Calculated properties

## low-density a-InGaZnO4 (ρ = 5.24 g/cm³), O atom (neighbours Zn at 1.92 Å (which has 4 O), Zn at 1.99 Å (4 O), In at 2.03 Å (4 O), Zn at 2.32 Å (4 O); 3.57 Å from the defect) at an O vacancy holding one H (charge 0; as H on metal; the missing O was bonded to 2 In and 2 Zn; nearest metals In at 1.8 Å, In at 2.2 Å, Zn at 2.3 Å, Zn at 2.5 Å and Ga at 4.0 Å)
DFT (r2SCAN) results
remark: a learned potential made the glass; this form is never the stable one in HSE06
atomic s spin population ρ_s in the PAW sphere: 0.005 electrons
p contribution to the atom's net spin in its projector augmented-wave (PAW) sphere: 0.050 electrons